According to r2SCAN+U, BaCr(PO4)2 (space group C2/m) has a ΘCW of 37 K.
At the HSE06 level, Hg2MgSe3 (space group Imm2, No. 44) shows a calculated smallest direct band-gap energy Eg,dir of 0.97 eV, a calculated band gap with SOC of 0.87 eV and a calculated spin-orbit-corrected direct band-gap energy of 0.87 eV.
At the r2SCAN level, La2N6PuU (space group P2_1/c, No. 14) shows an effective density of states for holes at T = 300 K of 1.9e+20 cm⁻³, a separation of the two highest valence bands in the VBM spin channel of 0.00 eV and an energy offset to the valence-band maximum of the other spin channel of 0.19 eV.
At the r2SCAN level, Co5Ga6Rh (space group Cmmm, No. 65) shows a cell volume per atom of 12.0 Å³ per atom.
At the r2SCAN+U level, Ba2CeFeO6 (space group Fm-3m) shows a saturation magnetisation μ_0M_s of 0.32 T and a Fermi-level spin polarization of 100 %.
According to r2SCAN, PRuTi (space group Pnma, No. 62) has a minimum Ru–P interatomic distance of 2.34 angstrom and a minimum Ti–P interatomic distance of 2.63 angstrom.
According to r2SCAN+rVV10, Cr2Rb2Se6Sn (space group C2/m, No. 12) has an average electron effective mass of 1.50 m_e.
According to r2SCAN, Al3Pd2Ti3 (space group Pmmm, No. 47) has an unscreened plasma frequency of 2.87 eV, an RMS Fermi velocity of 3.05 ×10⁵ m/s, a ρ0 × λ of 19.6 ×10⁻¹⁶ Ω m², a lowest free-carrier plasma energy of 2.34 eV, a highest plasma frequency ωp in any direction of 3.49 eV and a ρ × λ (best axis) of 13.6 ×10⁻¹⁶ Ω m².
At the r2SCAN+U shifted to the HSE06 gap level, MnO12Rb2U3 (space group R-3m, No. 166) shows a direct absorption onset at α = 1 μm⁻¹ of 3.17 eV, a calculated blueshift of the absorption onset from the bandgap of 0.17 eV, a direct absorption onset at α = 10 μm⁻¹ of 3.61 eV, a coefficient of direct absorption for 589 nm light of 0.00 per μm and a theoretical maximum power conversion efficiency of a 0.5 μm thick solar cell from direct absorption of 2.7 %.
According to r2SCAN+rVV10, CsThSe2Cl (space group P21/m) has an E_above_hull of 63 meV per atom, an E_coh per atom of 4.86 eV/atom, a mass density of 4.98 g cm⁻³ and a formation energy per atom including spin-orbit coupling of -2.095 eV/atom.
According to r2SCAN, In5La (space group Immm, No. 71) has a colour parameter L* of 90, an a* value of 0.00, a CIELAB b* of 2 and a colour coordinate C* (CIELAB) of 2.
At the r2SCAN level, ordered W0.1Mo0.9 (space group P4/mmm, No. 123) shows a nearest-neighbour Mo–Mo distance of 2.73 angstrom and a minimum W–Mo interatomic distance of 2.73 angstrom.
At the r2SCAN+rVV10 level, As2Ge4Te7 (space group R-3m, No. 166) shows a hole effective mass in the ab plane of 0.087 m_e and a hole eff. mass (c direction) of 3.7 m_e.
At the r2SCAN level, AgFe4Pd5 (space group P4/mmm, No. 123) shows a minimum Fe–Pd interatomic distance of 2.63 angstrom and a nearest-neighbour Ag–Ag distance of 2.74 angstrom.
At the r2SCAN level, AgCrPd2 (space group P4/mmm, No. 123) shows a colour parameter L* of 79, an a* value of 5, a CIELAB b* of 4 and a colour coordinate C* (CIELAB) of 7.
At the r2SCAN+rVV10 level, C4N5S3 (space group P-1, No. 2) shows a stiffness coefficient c24 of -3.0 GPa, a stiffness coefficient c25 of -4.2 GPa, a stiffness coefficient c26 of 16.7 GPa, a stiffness coefficient c34 of -3.1 GPa, a stiffness coefficient c35 of 8.7 GPa and a stiffness coefficient c36 of -4.2 GPa.
At the r2SCAN+U+rVV10 level, VBrCl3 (space group P21/m) shows a hole effective mass along b of 3.7 m_e, a hole mass 11° off [101] of 4.6 m_e and a hole effective mass at 25° from the normal to the bc plane of 9.0 m_e.
According to r2SCAN, CaF12Fr4Mg3 (space group R-3m, No. 166) has an energy offset between the first and second valence bands of 0.00 eV.
According to r2SCAN, HMgSb (space group P2/m, No. 10) has a cell volume per atom of 17.9 Å³ per atom.
According to r2SCAN+rVV10, Br6CsPb2Tl (space group R3, No. 146) has a mean Bader basin volume V_Bader of Cs of 42.4 Å³, a mean Bader basin volume V_Bader of Tl of 36.4 Å³, a mean Bader basin volume V_Bader of Pb of 24.9 Å³ and a mean Bader basin volume V_Bader of Br of 42.5 Å³.
At the r2SCAN+U level, CdCuF6Li2 (space group C2/c, No. 15) shows a calculated Eg of 3.04 eV.
According to r2SCAN, AuC2Ta4Zn (space group P-6m2, No. 187) has a colour parameter L* of 76, an a* value of -1, a CIELAB b* of 6 and a colour coordinate C* (CIELAB) of 6.
According to r2SCAN, Al3Ni4Si (space group P4/mmm, No. 123) has a worst-axis ρ0λ of 11.0 ×10⁻¹⁶ Ω m².
According to HSE06, AsClCu (space group R-3m, No. 166) has a calculated smallest direct band-gap energy Eg,dir of 0.83 eV, a calculated band gap with SOC of 0.82 eV and a calculated spin-orbit-corrected direct band-gap energy of 0.82 eV.